A gain peak (mostly the O-H stretch of hydrogen-bonded OH bonded to Si; the lower in wavenumber of 2 such) in the infrared difference spectrum (after less before, reacting groups only, field normal to the surface, 20 cm-1 line width) of the step O-H* + O-Hf(C5H5)(NMe2)2* → (O)2Hf(C5H5)(NMe2)* + HNMe2 (earlier: HfCp(NMe2)3 binds at O-H and loses NMe2 as HNMe2) on amorphous SiO<sub>2</sub> with a surface OH density of 4.1 nm⁻² (1.5 nm² cell) was studied in r²SCAN+rVV10 (remark: such values missed their lab check in r2SCAN+rVV10; one small patch, and a learned potential made the glass; the product may have lower forms), where its wave number (harmonic) equals 3171 cm^-1.
The band of the bend of NH bonded to two Si (the highest in wavenumber of 3 such; one mode per cell) at the reacting site after the step N-HfCl3* + NH3 → N-HfCl2(NH2)* + HCl (earlier: HfCl4 binds at N-H and loses Cl as HCl) on β-Si<sub>3</sub>N<sub>4</sub>(0001) with NH<sub>2</sub> and NH coverages of 6.0 and 6.0 nm⁻² (1.5 nm² cell) was studied in rev-vdW-DF2 (remark: such values missed their lab check in r2SCAN+rVV10; the product may have lower forms), where its wave number (harmonic) equals 1266 cm^-1.
The band of the Ga-O stretch of O bonded to Ga, In and Zn (mixed with the Zn-O stretch of O bonded to two Ga and two Zn; one mode per cell) at the reacting site after the step O-H* + ZnEt2 → O-ZnEt* + C2H6 on amorphous InGaZnO<sub>4</sub> with a surface OH density of 6.9 nm⁻² (1.2 nm² cell) was studied in rev-vdW-DF2 (remark: such values missed their lab check in r2SCAN+rVV10; one small patch, and a learned potential made the glass; the product may have lower forms; less sure, as it couples to atoms that were held), where its wave number (harmonic) equals 492 cm^-1.
The band of the bend of SiH bonded to Ge and two Si (2 modes per cell) at the reacting site after the step B2H6(g) → BH3* + BH3(g) (at two bonded surface atoms (bare Ge and bare Ge)) on otherwise hydrogen-terminated Si(110) surface (1.3 nm² cell) was studied in rev-vdW-DF2 (remark: the product may have lower forms), where its harmonic freq. (intensity-weighted avg.) equals 606 cm^-1.
Within PBEsol at r²SCAN's lattice, Hf-site Ta paired with H in an interstitial position in ferroelectric orthorhombic HfO<sub>2</sub> (charge -2, C1 symmetry, local vibrational mode: the highest of 3) is found to have a wave number within the harmonic approximation of 1847 cm^-1.